{"compound": "aqueous conversion of [Ru(NH3)5(H2O)2]⁴⁺ (capped trigonal prismatic, singlet) to [Ru(NH3)5(H2O)]⁴⁺ (octahedral, triplet)", "system": "water in the balanced reaction taken as liquid", "method": "PBE0-D3(BJ)/SMD//B3LYP-D4 with no outer waters", "remark": "not checked against measurements", "standard Gibbs energy change (ΔG°, 25 °C) [kJ/mol]": -9.4}
{"compound": "aqueous conversion of [Ca(C6H5O2)(H2O)5]⁺ (capped trigonal prismatic, singlet, ligand bound by 1 phenolic O and 1 phenolic OH, protonated at coordinated phenolic O) to [Ca(C6H5O2)(H2O)6]⁺ (dodecahedral, singlet, ligand bound by 1 phenolic O and 1 phenolic OH, protonated at coordinated phenolic O)", "system": "balanced by liquid water; ligand, in any protonation state: catecholate", "method": "ωB97M-V/SMD//B3LYP-D4 with 12 explicit outer waters and a learned potential's vibrations", "remark": "not checked against measurements; unsure by about 10 kJ/mol", "standard Gibbs energy change (ΔG°, 25 °C) [kJ/mol]": 6.0}
{"compound": "aqueous conversion of [CoBr(H2O)5]²⁺ (octahedral, singlet) to [CoBr(H2O)5]²⁺ (octahedral, quintet)", "method": "ωB97M-V/SMD//B3LYP-D4 with no outer waters", "remark": "not checked against measurements; a species may have a lower form", "standard Gibbs energy change (ΔG°, 25 °C) [kJ/mol]": 31.5}
{"compound": "aqueous conversion of [Ba(C6H6O7)(H2O)8] (distorted bicapped square antiprismatic, singlet, ligand bound by 1 alcohol OH and 1 carboxyl O, protonated at carboxyl O and coordinated alcohol O) to [Ba(C6H6O7)(H2O)5] (pentagonal bipyramidal, singlet, ligand bound by 2 carboxyl O, protonated at alcohol O and carboxyl O)", "system": "balanced by liquid water; ligand, in any protonation state: citrate", "method": "LC-ωPBE-D3(BJ)/SMD//B3LYP-D4 with no outer waters", "remark": "not checked against measurements", "standard Gibbs energy change (ΔG°, 25 °C) [kJ/mol]": -35.2}